First-principles data

gaseous CClI2⁻, anion of: chlorodiiodomethyl radical by ωB97M-V//ωB97X-D3(BJ) -> ground state multiplicity M 1
subsurface interstitial O under the Al(111) surface, 2.0 O atoms/nm², most stable site up to 2.15 Å deep by rev-vdW-DF2 -> ν_min(O) (lowest of 3 modes, fixed host) 401 cm-1, vibrational wavenumber of O in the frozen host (intermediate mode of three) 408 cm-1, O vibrational frequency (highest of three modes, frozen lattice) 423 cm-1